Computed values

IrAl$_{3}$ (P6$_{3}$/mmc), Co$_{Al}$ defect (11-fold site), Co doping level: 1.85%
functional: hybrid DFT (HSE06)
near-Fermi-level density of states (DOS, window half-width ≈ 0.4 eV): 0.105 states/eV per atom

manganese diboride (P6/mmm), neutral V$_{B}$ defect, supercell size: 24 atoms
functional: DFT (r2SCAN)
near-Fermi-level density of states (DOS, window half-width ≈ 0.4 eV): 0.249 states/eV per atom
total magnetic moment per cell: 0.000 μB
maximum spin magnetic moment on a single atom: 2.660 μB

B20 NiSi (P213), Co substituting for Si, 1 in 16
functional: rMS-RPBEl
near-Fermi-level density of states (DOS, window half-width ≈ 0.4 eV): 0.342 states/eV per atom

ScVF$_{6}$ (Fm$\bar{3}$m), neutral Vac$_{V}$ defect, supercell size: 32 atoms
functional: DFT (PBEsol)
near-Fermi-level density of states (DOS, window half-width ≈ 0.4 eV): 0.460 states/eV per atom
spin polarisation in the vicinity of the Fermi level: 65.84 %
total magnetic moment per cell: 3.009 μB
maximum spin magnetic moment on a single atom: 0.826 μB

Ca$_{2}$Pd$_{3}$Al$_{4}$Ge (P$\bar{4}$m2), Y$_{Ca}$ defect, substituted fraction x = 1/8
functional: r2SCAN+rVV10+SOC
near-Fermi-level density of states (DOS, window half-width ≈ 0.4 eV): 0.433 states/eV per atom

corundum-type Ti2O3 (R-3c), Sn substituting for Ti, 1 in 16
functional: DFT (PBEsol)
near-Fermi-level density of states (DOS, window half-width ≈ 0.4 eV): 0.520 states/eV per atom

Ti5NbCN5 (P3m1), neutral N vacancy (site 5 of 5), 48-atom cell
functional: DFT (r2SCAN)
remark: doubtful: the k-mesh, or the interpolation on it, may be too coarse
near-Fermi-level density of states (DOS, window half-width ≈ 0.4 eV): 0.386 states/eV per atom

Ba$_{2}$Au$_{2}$SnAs (P$\bar{6}$m2)
functional: vdW-DF3-opt2
remark: doubtful
near-Fermi-level density of states (DOS, window half-width ≈ 0.4 eV): 0.467 states/eV per atom

BaCu$_{2}$InSe$_{3}$S (Cm)
functional: N12
near-Fermi-level density of states (DOS, window half-width ≈ 0.4 eV): 0.332 states/eV per atom
mixing enthalpy with respect to I$\bar{4}$2m BaCu$_{2}$InS$_{4}$ and I$\bar{4}$2m BaCu$_{2}$InSe$_{4}$: 3.528 meV atom⁻¹

Sc$_{3}$CuZn$_{3}$Si$_{2}$ (P31m), neutral Sc$_{Zn}$ defect, supercell size: 27 atoms
functional: optB88-vdW
near-Fermi-level density of states (DOS, window half-width ≈ 0.4 eV): 0.432 states/eV per atom

ordered Ta$_{0.5}$Nb$_{0.5}$ (R$\bar{3}$m)
functional: DFT (r2SCAN)
near-Fermi-level density of states (DOS, window half-width ≈ 0.4 eV): 0.882 states/eV per atom

Hf$_{3}$TaNi$_{2}$ (Fmm2), neutral Ni$_{Hf}$ defect (next to 7 Hf, 4 Ni and 4 Ta), supercell size: 36 atoms
functional: DFT (PBEsol)
near-Fermi-level density of states (DOS, window half-width ≈ 0.4 eV): 0.980 states/eV per atom

TaPt$_{3}$Se$_{6}$Te$_{2}$ (P3m1)
functional: DFT (LDA)
near-Fermi-level density of states (DOS, window half-width ≈ 0.4 eV): 0.393 states/eV per atom

Zr6CoSi2 (P31m), neutral O interstitial, 27-atom cell
functional: hybrid DFT (HSE06)
near-Fermi-level density of states (DOS, window half-width ≈ 0.4 eV): 0.713 states/eV per atom

HfZrBi (Pnma)
functional: hybrid DFT (HSE06)
near-Fermi-level density of states (DOS, window half-width ≈ 0.4 eV): 0.556 states/eV per atom

AuCu$_{2}$GaTe$_{4}$ (I$\bar{4}$2m)
functional: DFT (PBEsol)
near-Fermi-level density of states (DOS, window half-width ≈ 0.4 eV): 0.515 states/eV per atom

lutetium dodecaboride (Fm$\bar{3}$m)
functional: DFT (PBEsol)
near-Fermi-level density of states (DOS, window half-width ≈ 0.4 eV): 0.074 states/eV per atom

Ba2Zn4Ga3Ge (C222), neutral Ge-on-Ga antisite (5-fold site), 30-atom cell
functional: DFT (LDA)
near-Fermi-level density of states (DOS, window half-width ≈ 0.4 eV): 0.406 states/eV per atom

WMoPtAl$_{9}$ (P312), Sn$_{Al}$ defect (site 4 of 4), substituted fraction x = 1/27
functional: hybrid DFT (HSE06)
near-Fermi-level density of states (DOS, window half-width ≈ 0.4 eV): 0.319 states/eV per atom

RhBiS$_{2}$ (R$\bar{3}$m)
functional: DFT (r2SCAN)
near-Fermi-level density of states (DOS, window half-width ≈ 0.4 eV): 0.190 states/eV per atom

CoPt$_{4}$ (I4/mmm), Fe$_{Co}$ defect, substituted fraction x = 1/5
functional: DFT (r2SCAN)
near-Fermi-level density of states (DOS, window half-width ≈ 0.4 eV): 1.020 states/eV per atom
spin polarisation in the vicinity of the Fermi level: -18.52 %
total magnetic moment per cell: 16.96 μB
maximum spin magnetic moment on a single atom: 3.433 μB

Al$_{4}$N$_{2}$PAs (P3m1), C$_{As}$ defect, substituted fraction x = 1/4
functional: r2SCAN+SOC
near-Fermi-level density of states (DOS, window half-width ≈ 0.4 eV): 0.093 states/eV per atom

ordered W$_{0.25}$Mo$_{0.75}$C (Pmn2$_{1}$), neutral V$_{C}$ defect (next to 4 Mo and 2 W), supercell size: 32 atoms
functional: DFT (PBEsol)
near-Fermi-level density of states (DOS, window half-width ≈ 0.4 eV): 0.290 states/eV per atom

Ti2NbCo3 (Imma), neutral Ti-on-Nb antisite, 24-atom cell
functional: MVS
near-Fermi-level density of states (DOS, window half-width ≈ 0.4 eV): 0.849 states/eV per atom

Hf$_{5}$C$_{4}$N (C2/m), Zr$_{Hf}$ defect (site 1 of 3), substituted fraction x = 1/15
functional: DFT (r2SCAN)
near-Fermi-level density of states (DOS, window half-width ≈ 0.4 eV): 0.141 states/eV per atom

Zr$_{2}$InN MAX phase, P$_{N}$ defect, P doping level: 12.5%
functional: rMS-RPBEl
near-Fermi-level density of states (DOS, window half-width ≈ 0.4 eV): 0.405 states/eV per atom

Co$_{2}$AuSn (Pmmm), +1% (100) epitaxial strain, {110} in tetragonal indexing
functional: DFT (PBEsol)
near-Fermi-level density of states (DOS, window half-width ≈ 0.4 eV): 1.058 states/eV per atom
spin polarisation in the vicinity of the Fermi level: -46.53 %
maximum spin magnetic moment on a single atom: 0.673 μB

CuAuSn (I4/mmm)
functional: AM05
near-Fermi-level density of states (DOS, window half-width ≈ 0.4 eV): 0.305 states/eV per atom

Ru$_{6}$Pt (P$\bar{3}$m1), Ni$_{Pt}$ defect, Ni doping level: 12.5%
functional: hybrid DFT (HSE06)
near-Fermi-level density of states (DOS, window half-width ≈ 0.4 eV): 0.706 states/eV per atom

LaNi3Cu2 (P6/mmm)
functional: TM
near-Fermi-level density of states (DOS, window half-width ≈ 0.4 eV): 0.686 states/eV per atom

Y8ZnTe4Se3 (R-3m), neutral Zn-on-Y antisite (next to 2 Se, 3 Te and 1 Zn), 32-atom cell
functional: hybrid DFT (HSE06)
near-Fermi-level density of states (DOS, window half-width ≈ 0.4 eV): 0.330 states/eV per atom

TiPo (P6$_{3}$/mmc), (11$\bar{2}$0) face, 7.4-Å-thick slab
functional: DFT (PBEsol)
near-Fermi-level density of states (DOS, window half-width ≈ 0.4 eV): 1.088 states/eV per atom